1. PtNiAl₂ intermetallic (I4̄m2), Al_{Pt}× center, 36-atom supercell: DFT (r2SCAN) mean outward shift of the defect site's first shell of neighbours -0.024 Å, largest shift of a host atom 0.262 Å